Computed values

At the v2-sregTM level, Sn2V2STe7 in No. 156 shows a magnetization M of 0.2 μB per atom.
At the r2SCAN level, ordered PbS0.625Se0.375 in No. 8 (Cm configuration, 42% heteroatomic pairs) (remark: doubtful) shows a hole effective mass (harmonic mean over directions) of 0.147 m_0.
According to r2SCAN+D3(BJ)-ATM, Mg2Hf2SbAs in No. 63 has a density of states within about 0.4 eV of the Fermi energy of 0.398 states/eV per atom.
According to r2SCAN+rVV10, C7H4BrNS in No. 4 has a computed E_g of 2.8 eV.
At the HSE06 level, PtTe in No. 84 shows a computed direct band gap of 0.835 eV.
At the PET-MAD-S 1.6 (machine-learned potential) level, Ta3VC4 in No. 221 shows a formation energy from the elements of -0.7 eV/atom.
At the PBEsol level, Ba2HfOS3 in No. 71 shows a softest optical mode frequency at q = 0 (negative if unstable) of -42.00 cm⁻¹, an orientationally averaged electronic relative permittivity ε_r,∞ of 6.194 and a directionally averaged long-wavelength refractive index of 2.489.
According to revTPSS, Rb2SnCl4I2 in No. 139 has a median of the optical transition energies of 7.727 eV.